AlN(10-10), with one NH2 on each top Al and one H on each top N, reaction N-H* + SiH3(NiPr2) → N-SiH3* + HNiPr2 (first ligand exchange), 0.93 nm² cell / transition-state theory on rev-vdW-DF2//r2SCAN+rVV10 (remark: r2SCAN+rVV10 missed its lab check on barriers; a higher saddle may lie on the way) / base-10 logarithm of the rate constant (s⁻¹) at 100 °C, with the adsorbed state as the initial state 0.5 / base-10 logarithm of the rate constant (s⁻¹) at 200 °C, with the adsorbed state as the initial state 2.7 / base-10 logarithm of the rate constant (s⁻¹) at 300 °C, with the adsorbed state as the initial state 4.2 / base-10 logarithm of the rate constant (s⁻¹) at 400 °C, with the adsorbed state as the initial state 5.2
Si vacancy near the interface of SiO2 on 4H-SiC(11-20), 5.3 Å into the 4H-SiC from interface 2, at a site bonded to 4 C / TASK (remark: one site in one model; shallow levels aren't counted; the defect moves or rebonds away from this site) / equilibrium charge state for EF = E_VBM of 4H-SiC 2 e / q(EF = EC), 4H-SiC -3 e
R3m InGaZnO4 with Zr substituted for 4% of the Ga atoms (4.9×10²⁰ cm⁻³), crystal with Ga and Zn in separate layers, periodic array of neutral dopants, at the undoped r2SCAN lattice, no spin-orbit coupling / r²SCAN (remark: the same calculation in HSE06 missed its lab check) / optical bandgap increase with EF raised rigidly in the undoped host bands to give the same electron count 0.794 eV / m*e,opt of the undoped host in the RBA at matched carrier density 0.354 m_0 / unscreened plasma energy of the undoped host in the rigid-band approximation at the same electron concentration 1.38 eV
gaseous MoF2Cl2, name: dichlorodifluoromolybdenum / binary-encounter-Bethe (BEB) theory on Hartree-Fock orbitals with an ωB97M-V threshold (remark: not checked against measurements; Hartree-Fock's electronic state may differ from DFT's) / total ionization cross section at an incident electron energy of 10 eV 0.0534 Å² / total ionization cross section at an incident electron energy of 12 eV 0.291 Å² / total ionization cross section at an incident electron energy of 15 eV 0.925 Å² / total ionization cross section at an incident electron energy of 20 eV 3.11 Å² / total ionization cross section at an incident electron energy of 30 eV 6.78 Å² / total ionization cross section at an incident electron energy of 50 eV 10.1 Å²
Co (P63/mmc, no. 194), random distribution of interstitial hydrogen, 6.2 per 100 lattice sites, begun with parallel moments / GGA-PBEsol / approximate relative contribution of cobalt to the PDOS at EF 100 % / approximate relative contribution of hydrogen to the PDOS at EF 0.0 %
polar Pca2₁ HfO2 containing Ba on 3.12% of cation sites together with compensating O-site vacancies on 1.56% of O sites, (111) film at -1% biaxial strain, one quasi-random Hf31BaO63 cell / LDA (remark: not checked against measurements) / a 5.180 angstrom / cell length b 4.961 angstrom / lattice parameter c 5.001 angstrom
hydrogen adatom on hydrogen-precovered molybdenum (110) (5.3 × 10¹⁴ preadsorbed atoms/cm²), 1.12 nm² cell / rev-vdW-DF2 / net QTAIM charge on the adsorbate -0.46 e / work-function difference between the surface with and without the adsorbate -0.06 eV / maximum harmonic vibrational wavenumber of the adsorbate 1112 1/cm
In-Ga-Zn oxide (amorphous, 5:1:6 metal atomic ratio), Ga atom (bonded to 4 O; 3.71 Å from the defect) at an O vacancy (charge +2; the missing O was bonded to 2 In and 2 Zn; nearest metals In at 2.2 Å, Zn at 2.2 Å, Zn at 2.2 Å, In at 2.3 Å and Zn at 3.6 Å) / r²SCAN (remark: such values missed their lab check; a learned potential made the glass; includes a lasting rearrangement of the glass) / ⁷¹Ga quadrupolar coupling constant C_Q 34.0 MHz / EFG tensor asymmetry 0.05
Ru (P63/mmc, no. 194), unsupported Ø 0.62 nm nanowire with [2-1-10] axial orientation, made, 6 atoms per repeat, 300 K, current along the wire / r²SCAN (remark: not checked against measurements; magnetic here, unlike the bulk, perhaps spuriously; functionals differ widely on its moments) / G_ball (ΔEF = -0.2 eV) 5.45 G₀ / G_ball (ΔEF = -0.1 eV) 4.72 G₀ / G_ball (ΔEF = +0.1 eV) 4.76 G₀ / G_ball (ΔEF = +0.2 eV) 4.83 G₀
SiC (F-43m), B on C's site at the coherent twin boundary on (111), a rotation twin, charge -1 / r²SCAN / Q_Bader(B), site nearest the fault plane -2.92 e / distance between boron and its closest atom, for B on the site nearest the fault plane 1.905 angstrom / Bader charge of B far from the fault -2.93 e / dNN(B) far from the fault 1.907 angstrom
gas-phase ligand exchange Ru(acac)2(CO)2 + Si2H6 → RuH(acac)(CO)2 + CH3C(O)CHC(CH3)OSiH2SiH3, acac: acetylacetonate / r2SCAN-D4//ωB97X-D3(BJ) (remark: not checked against measurements; part of the path wasn't followed, so the barrier may be higher) / activation enthalpy at 298 K relative to the separated reactants on the singlet surface 114.8 kJ/mol
methyl-functionalized amorphous SiO2 (model of SiOCH) with 2.8 Si-CH3/nm² and 1.4 OH/nm², reaction O-H* + TiBr4 → O-TiBr3* + HBr, 1.45 nm² cell, gas at 10 Pa / transition-state theory on HSE06-D3(BJ)//r2SCAN+rVV10 (remark: not checked against measurements; one patch of a glass that a learned potential made; the slab may have a lower form) / Ea for desorption of the gaseous product (Arrhenius, 250 °C) 0.30 eV / log10[k_des(product) (s⁻¹)] at 250 °C 11.0
beta-Si3N4 (P63/m), B on Si's site next to interstitial O, charge -1, atom: O with 1 N at 1.52 Å and 1 Si at 1.77 Å, part of the defect / PBEsol ΔSCF on r2SCAN geometries (remark: such values missed their lab check) / O 1s core-level binding energy shift relative to substitutional O on the N site in charge state +1 -3.12 eV
the product complex of the gas-phase abstraction NbF5 + CH3 → NbF4 + CH3F, doublet / ωB97X-D3(BJ) / entropy relative to the separated reactants at 298 K and 1 bar -103.2 J/(mol K) / sum of Hirshfeld charges on the atoms of the first reactant -0.23 e / net spin population on the first reactant fragment 1.00
amorphous InGaZnO4 of low density (5.24 g/cm³), Ga atom (with a share of the trapped electrons; neighbours O at 1.91, 1.93 and 1.94 Å; nearest metal Zn at 2.57 Å; 1.86 Å from the defect) at an O vacancy (charge 0; the missing O was bonded to 1 In, 2 Ga and 1 Zn; nearest metals Zn at 1.7 Å, Ga at 1.8 Å, Ga at 1.9 Å, In at 2.5 Å and Zn at 3.7 Å) / r²SCAN (remark: not checked against measurements; a learned potential made the glass; with the core hole its sign may differ) / initial-state Ga 1s core-level shift (CLS) from the mean Ga binding energy in the defect-free film 0.14 eV / Ga 1s binding energy shift without final-state effects, relative to the same atom in the absence of the defect 0.23 eV
Ir(111) with one fcc-bound O atom per four top-layer Ir atoms (2×2 periodicity), surface O atom (bonded to Ir, and to C of the adsorbate; 0.8 Å above the adsorbate-free surface's top heavy atom) beside reacted CH2 (split into CH (on Ir and O) and H (on Ir)), coverage 0.98 per nm² / RPBE ΔSCF on r2SCAN+rVV10 geometries (remark: other products may be lower) / BE(O 1s) relative to the Fermi edge with single-line experimental calibration 530.97 eV
diamond cubic Si (Fd-3m), C on Si's site next to interstitial H, in its lowest form at each charge / HSE06 / minimum principal component of the elastic dipole tensor, charge state +1, Fermi level at the valence band maximum (positive for expansion) -10.1 eV / intermediate principal double-force moment of the defect (elastic dipole, positive = expansive), charge +1, Fermi level at the top of the valence band -10.1 eV / elastic dipole tensor, max. principal value (q = +1, EF at VBM, > 0 for expansion) 1.9 eV
monoclinic HfO2 (P21/c), N on O's site, charge 0, spin 1/2, on the O site with 3 Hf at a mean 2.08 Å, about C1 symmetry, nucleus: N with 3 Hf at 2.10 to 2.18 Å, part of the defect and with the most spin / DD-PBE0 on HSE06 geometries (remark: this charge is never the stable one) / ¹⁴N isotropic hyperfine coupling constant 15.6 MHz / ¹⁴N anisotropic hyperfine constant b (A∥ = a + 2b) 36.1 MHz / e²Qq/h (¹⁴N) 6.65 MHz / Voronoi atomic spin population ρ 0.840 electrons
a-Al2O3 (7.2 OH/nm²), tricarbonyl(trimethylenemethane)ruthenium adsorbed, 1.11 nm² cell, gas at 10 Pa / transition-state theory on HSE06-D3(BJ)//r2SCAN+rVV10 (remark: not checked against measurements; one patch of a glass that a learned potential made; the slab has a lower form) / log10 of the equilibrium site occupancy (fraction of sites) by the intact molecule at 250 °C, neglecting reactions -6.3
B_Si in CoSi(100) (Co/Si-terminated, site depth 0.6 Å) / r2SCAN+rVV10 on rescaled rev-vdW-DF2 geometries (remark: the same calculation in rev-vdW-DF2 missed its lab check on pure metals; the slab may have a lower magnetic state; the clean slab may be magnetic) / substitution energy of B for Si (B referenced to gas-phase BH3 minus 3/2 H2, Si to solid Si) 0.72 eV
polar orthorhombic ZrO2 (space group Pca2₁), (111) film at +3% biaxial strain / HSE06 on r2SCAN+rVV10 geometries (remark: not checked against measurements) / calculated bandgap energy 5.50 eV
Lu3Pd4 (R-3), r2SCAN structure / r2SCAN + Boltzmann transport with a constant relaxation time (remark: this method missed its lab check on Hall coefficients for a constant mean free path; the mean Hall coefficient's sign depends on the scattering that is assumed) / ordinary RH at 295 K (H ∥ a, low-field limit, negative if electron-like) -1.47 ×10⁻¹⁰ m³/C / RH (ordinary, B → 0, B ∥ c, T = 295 K, negative if electron-like) -1.40 ×10⁻¹⁰ m³/C / orientation-averaged normal Hall coefficient at 295 K (low field, negative for n-type conduction) -1.45 ×10⁻¹⁰ m³/C
gas-phase dissociative electron attachment e⁻ + SiH3(CH2SiMe3) → SiH3 + CH2SiMe3⁻ / B2GP-PLYP-D3(BJ)//ωB97X-D3(BJ) (remark: not checked against measurements) / thermodynamic threshold energy at 0 K 2.92 eV
gas-phase dissociative ionization e⁻ + GaH2(SMe) → GaH2 + SMe⁺ + 2 e⁻ / CCSD(T)//ωB97X-D3(BJ) (remark: not checked against measurements) / thermodynamic threshold energy at 0 K 12.80 eV
O2 molecule at an interstitial site in amorphous InGaZnO with an In:Ga:Zn ratio of 1:1:4, at a site beside a void where it rests at charge 0 as a triplet O2 molecule, with O bonded to Zn at 2.41 Å, and O bonded to Zn at 2.22 Å / HISS (remark: a learned potential made the glass; not checked against measurements, and a related check on crystals missed; one site in one model) / effective Hubbard correlation energy U of the defect 1.22 eV
gas-phase DEA channel SiF4(py) + e⁻ → F⁻ + SiF3(py), py: pyridine / r2SCAN-D4//ωB97X-D3(BJ) (remark: not checked against measurements) / thermodynamic threshold energy at 0 K 2.30 eV
non-crystalline HfSiO4, reaction Hf-O + HCl → Hf-Cl + H-O of one molecule with one Hf-O bond, at one 2.16 Å bond picked as typical, with the attacked Hf bonded to 7 O, and the leaving O to 1 Si and 2 Hf at angles of 91° and 137° to the bond, at the transition state / r2SCAN+rVV10 (remark: a learned potential made the glass; the attacked bond doesn't fully break) / Hf(attacked)–O(leaving) distance 2.36 angstrom / Hf···Cl separation of the attacked centre and the guest molecule's Cl 2.86 angstrom / Cl(molecule)–H(transferred) distance 1.48 angstrom / distance between the leaving O and the transferred H 1.24 angstrom
Sc-substituted wurtzite GaN (25% of all cation sites) with substitution limited to every second c-plane cation layer, stress-free, Ga36Sc12N48 cell / r2SCAN+rVV10 / mass density ρ 5.352 g/cm3 / effective polar phonon frequency perpendicular to c 541 1/cm / effective polar phonon frequency along c 499 1/cm
reaction Rh(acac)* + O* → Rh* + CH3C(O)2CHC(CH3)O* on Rh(111), acac: acetylacetonate / harmonic transition-state theory on rev-vdW-DF2 (remark: this method missed its lab check on barriers; the saddle is only one stage's, and another may be higher; DFT didn't follow the whole path) / log10 of the forward rate coefficient in s⁻¹ per surface site at 200 °C, for unit coverages of the reactants -2.2 / log10 of the forward rate coefficient in s⁻¹ per surface site at 300 °C, for unit coverages of the reactants 0.3 / log10 of the forward rate coefficient in s⁻¹ per surface site at 400 °C, for unit coverages of the reactants 2.1 / log10(k_rev/s⁻¹) at 300 °C, per site at unit coverages 10.4
the gas-phase reaction HN(CH3)2 + cyclo[NHSiH2NHSiH2] → CH3N(CH3)SiH2NHSiH2NH2, second reactant: a molecular model of a silazane ring of two Si; surface modeled: silicon nitride / transition-state theory with Eckart tunneling on ωB97M-V//ωB97X-D3(BJ) (remark: not checked against measurements; a structure keeps a stray imaginary mode) / log₁₀ of the second-order rate constant (cm³ molecule⁻¹ s⁻¹) in the infinite-pressure limit at 100 °C -19.9 / log₁₀ of the second-order rate constant (cm³ molecule⁻¹ s⁻¹) in the infinite-pressure limit at 200 °C -18.7 / log₁₀ of the second-order rate constant (cm³ molecule⁻¹ s⁻¹) in the infinite-pressure limit at 300 °C -18.0 / log₁₀ of the second-order rate constant (cm³ molecule⁻¹ s⁻¹) in the infinite-pressure limit at 400 °C -17.4
amorphous indium gallium oxide with an atomic In:Ga ratio of 1:1, In atom (bonded to 6 O at 2.10 to 2.48 Å), defect-free, quenched sample 3 / LAK on r2SCAN geometries (remark: such values missed their lab check, which had only other elements; a learned potential made the glass; the sign means little, as η is near 1) / ¹¹⁵In quadrupolar coupling constant C_Q -180 MHz
vacant Ni site on the Al/Ni-terminated (211) facet of NiAl (structure type CsCl), ideal cut / GGA-PBEsol (remark: the same calculation in r2SCAN missed its lab check on pure metals' adatoms; a lower path may exist) / hopping barrier across [01-1] 2.39 eV / diffusion activation energy normal to [01-1], including the defect formation energy, for the stoichiometric crystal at 300 °C 2.56 eV